Calculations on OH⁻ attack on cluster-modeled low-k organosilicate (Si(CH<sub>3</sub>)<sub>2</sub>F-OSiH<sub>3</sub>) in water with Si-O bond rupture (3 further explicit waters, etchant at 1 mol/L, associative path) with ωB97M-V/SMD//B3LYP-D4 (remark: this method missed its lab check; the change with temperature is unreliable) yield a Gibbs energy barrier at 80 °C (largest rise from the reactants or any minimum reached first) of 59.8 kJ/mol and a log10 of the Eyring rate per bond in s⁻¹ (80 °C, 1 mol/L of etchant) of 4.0.
Calculations on aqueous-phase Si–N bond breaking by H<sub>3</sub>PO<sub>4</sub> in silicon nitride modeled by the Si(NH<sub>2</sub>)F<sub>2</sub>-N(SiH<sub>3</sub>)<sub>2</sub> cluster (3 further explicit waters, etchant at 1 mol/L, associative path) with ωB97M-V/SMD//B3LYP-D4 (remark: this method missed its lab check; the change with temperature is unreliable; ωB97M-V's Si-N barriers are far below those from measured etch rates) yield a Gibbs energy barrier at 80 °C (largest rise from the reactants or any minimum reached first) of 50.1 kJ/mol, a log10 of the Eyring rate per bond in s⁻¹ (80 °C, 1 mol/L of etchant) of 5.4, a Gibbs energy barrier at 160 °C (largest rise from the reactants or any minimum reached first) of 68.1 kJ/mol and a log10 of the Eyring rate per bond in s⁻¹ (160 °C, 1 mol/L of etchant) of 4.7.
With ωB97M-V/SMD//B3LYP-D4, we obtain for the aqueous hydrolysis of [B(OH)<sub>3</sub>-F]⁻ at its B–F bond with the help of HF (3 further explicit waters, etchant at 1 mol/L, dissociative path) (remark: this method missed its lab check; the change with temperature is unreliable) a Gibbs energy barrier at 80 °C (largest rise from the reactants or any minimum reached first) of 45.3 kJ/mol and a log10 of the Eyring rate per bond in s⁻¹ (80 °C, 1 mol/L of etchant) of 6.2.
With ωB97M-V/SMD//B3LYP-D4, we obtain for aq. HO<sub>2</sub>⁻ oxidation of Si(OH)F<sub>2</sub>-SiH<sub>3</sub> (Si-Si bond, Si cluster model) (3 further explicit waters, etchant at 1 mol/L, multistep oxidation) (remark: this method missed its lab check; the change with temperature is unreliable) a Gibbs energy barrier at 80 °C (largest rise from the reactants or any minimum reached first) of 35.8 kJ/mol and a log10 of the Eyring rate per bond in s⁻¹ (80 °C, 1 mol/L of etchant) of 7.6.
Calculations on aqueous-phase Si–N bond breaking by H<sub>3</sub>PO<sub>4</sub> in silicon nitride modeled by the SiF<sub>3</sub>-NH<sub>2</sub> cluster (3 further explicit waters, etchant at 1 mol/L, associative path) with ωB97M-V/SMD//B3LYP-D4 (remark: this method missed its lab check; the change with temperature is unreliable; another path, with a much lower barrier, may be taken instead; ωB97M-V's Si-N barriers are far below those from measured etch rates) yield a Gibbs energy barrier at 80 °C (largest rise from the reactants or any minimum reached first) of 67.2 kJ/mol, a log10 of the Eyring rate per bond in s⁻¹ (80 °C, 1 mol/L of etchant) of 2.9, a Gibbs energy barrier at 160 °C (largest rise from the reactants or any minimum reached first) of 67.3 kJ/mol and a log10 of the Eyring rate per bond in s⁻¹ (160 °C, 1 mol/L of etchant) of 4.8.
With ωB97M-V/SMD//B3LYP-D4, we obtain for Ge–Si bond cleavage in GeF<sub>3</sub>-SiH<sub>3</sub> (a cluster model of SiGe) by HF in aqueous solution (3 further explicit waters, etchant at 1 mol/L, associative path) (remark: this method missed its lab check; the change with temperature is unreliable; ωB97M-V's barriers for Ge and SiGe are far above those from measured etch rates) a Gibbs energy barrier at 80 °C (largest rise from the reactants or any minimum reached first) of 191.1 kJ/mol and a log10 of the Eyring rate per bond in s⁻¹ (80 °C, 1 mol/L of etchant) of -15.4.
With ωB97M-V/SMD//B3LYP-D4, we obtain for the aqueous cleavage of the Si-O bond of Si(OPO(OH)2)(OSiH3)2-OSiH3 (a cluster model of SiO2) by OH⁻ (3 further explicit waters, etchant at 1 mol/L, associative path) (remark: this method missed its lab check; the change with temperature is unreliable) a Gibbs energy barrier at 80 °C (largest rise from the reactants or any minimum reached first) of 46.6 kJ/mol and a log10 of the Eyring rate per bond in s⁻¹ (80 °C, 1 mol/L of etchant) of 6.0.
Calculations on Si–Si bond cleavage by aqueous F⁻ at the (100)-like SiH<sub>2</sub>-Si edge site of the H-terminated Si10 cage cluster (3 further explicit waters, etchant at 1 mol/L, direct path with no adduct) with ωB97M-V/SMD//B3LYP-D4 (remark: this method missed its lab check; the change with temperature is unreliable) yield a Gibbs energy barrier at 80 °C (largest rise from the reactants or any minimum reached first) of 105.7 kJ/mol and a log10 of the Eyring rate per bond in s⁻¹ (80 °C, 1 mol/L of etchant) of -2.8.
With ωB97M-V/SMD//B3LYP-D4, we obtain for HF<sub>2</sub>⁻-mediated Si–N bond breaking in the Si(NH<sub>2</sub>)<sub>2</sub>F-NHSiH<sub>3</sub> cluster model of silicon nitride in water (2 further explicit waters, etchant at 1 mol/L, associative path) (remark: this method missed its lab check; the change with temperature is unreliable; probably overstates the barrier, as another protonated group would leave first; ωB97M-V's Si-N barriers are far below those from measured etch rates) a Gibbs energy barrier at 80 °C (largest rise from the reactants or any minimum reached first) of 57.7 kJ/mol and a log10 of the Eyring rate per bond in s⁻¹ (80 °C, 1 mol/L of etchant) of 4.3.
Calculations on aqueous-phase hydrolysis by H2O of the Si–N bond of the SiO_xN_y model cluster Si(NHSiH<sub>3</sub>)(OSiH<sub>3</sub>)(OH)-NHSiH<sub>3</sub> (3 further explicit waters, in pure water, associative path) with ωB97M-V/SMD//B3LYP-D4 (remark: this method missed its lab check; the change with temperature is unreliable; ωB97M-V's Si-N barriers are far below those from measured etch rates) yield a Gibbs energy barrier at 80 °C (largest rise from the reactants or any minimum reached first) of 98.4 kJ/mol, a log10 of the Eyring rate per bond in s⁻¹ (80 °C, in pure water) of -1.7, a Gibbs energy barrier at 160 °C (largest rise from the reactants or any minimum reached first) of 115.7 kJ/mol and a log10 of the Eyring rate per bond in s⁻¹ (160 °C, in pure water) of -1.0.
With ωB97M-V/SMD//B3LYP-D4, we obtain for OH⁻ attack on cluster-modeled low-k organosilicate (SiF<sub>3</sub>-CH<sub>3</sub>) in water with Si-C bond rupture (3 further explicit waters, etchant at 1 mol/L, associative path) (remark: this method missed its lab check; the change with temperature is unreliable) a Gibbs energy barrier at 80 °C (largest rise from the reactants or any minimum reached first) of 141.4 kJ/mol and a log10 of the Eyring rate per bond in s⁻¹ (80 °C, 1 mol/L of etchant) of -8.1.
Calculations on the aqueous cleavage of the Si-H bond of Si-H on the dimer of a nine-atom cage cut from Si(100) and capped with H (a cluster model of silicon) by F⁻ (3 further explicit waters, etchant at 1 mol/L, associative path) with ωB97M-V/SMD//B3LYP-D4 (remark: this method missed its lab check; the change with temperature is unreliable; B3LYP-D4 and ωB97M-V disagree, so the saddle may be misplaced; a lower path may exist) yield a Gibbs energy barrier at 80 °C (largest rise from the reactants or any minimum reached first) of 159.3 kJ/mol and a log10 of the Eyring rate per bond in s⁻¹ (80 °C, 1 mol/L of etchant) of -10.7.
With ωB97M-V/SMD//B3LYP-D4, we obtain for the aqueous cleavage of the Si-O bond of SiH2(SiH3)-OH (a cluster model of silicon) by HF2⁻ (3 further explicit waters, etchant at 1 mol/L, associative path) (remark: this method missed its lab check; the change with temperature is unreliable) a Gibbs energy barrier at 80 °C (largest rise from the reactants or any minimum reached first) of 64.9 kJ/mol and a log10 of the Eyring rate per bond in s⁻¹ (80 °C, 1 mol/L of etchant) of 3.3.
With ωB97M-V/SMD//B3LYP-D4, we obtain for the aqueous cleavage of the Ge-Si bond of GeH(GeH3)2-SiH3 (a cluster model of SiGe) by water (3 further explicit waters, in pure water, direct path with no adduct) (remark: this method missed its lab check; the change with temperature is unreliable; ωB97M-V's barriers for Ge and SiGe are far above those from measured etch rates) a Gibbs energy barrier at 80 °C (largest rise from the reactants or any minimum reached first) of 209.9 kJ/mol, a log10 of the Eyring rate per bond in s⁻¹ (80 °C, in pure water) of -18.2, a Gibbs energy barrier at 160 °C (largest rise from the reactants or any minimum reached first) of 221.4 kJ/mol and a log10 of the Eyring rate per bond in s⁻¹ (160 °C, in pure water) of -13.7.
With ωB97M-V/SMD//B3LYP-D4, we obtain for HF<sub>2</sub>⁻-induced splitting of Hf(OH)<sub>3</sub>-OHf(OH)<sub>3</sub> (HfO<sub>2</sub> model cluster) at its Hf–O bond under aqueous conditions (1 further explicit water, etchant at 1 mol/L, a path on which the metal first binds the new group) (remark: this method missed its lab check; the change with temperature is unreliable; the metal has fewer neighbors than in many solids, so may react far more easily than its film; the metal may hold too few waters; with so few waters the separated reactants lie too high, so the etchant seems too reactive; ωB97M-V's barriers on metals are below measured ones; forms with a further bridge, which can be much lower, were left out) a Gibbs energy barrier at 80 °C (largest rise from the reactants or any minimum reached first) of 64.3 kJ/mol and a log10 of the Eyring rate per bond in s⁻¹ (80 °C, 1 mol/L of etchant) of 3.4.
With ωB97M-V/SMD//B3LYP-D4, we obtain for aqueous Ge–H oxidation of germanium, modeled as a GeH(GeH<sub>3</sub>)<sub>2</sub>-H cluster, with H<sub>2</sub>O<sub>2</sub> as the oxidant (3 further explicit waters, etchant at 1 mol/L, one-step oxidation) (remark: this method missed its lab check; the change with temperature is unreliable; B3LYP-D4 and ωB97M-V disagree, so the saddle may be misplaced; probably too high, as this functional overestimates saddles with a long O-O bond; ωB97M-V's barriers for Ge and SiGe are far above those from measured etch rates) a Gibbs energy barrier at 80 °C (largest rise from the reactants or any minimum reached first) of 169.2 kJ/mol and a log10 of the Eyring rate per bond in s⁻¹ (80 °C, 1 mol/L of etchant) of -12.2.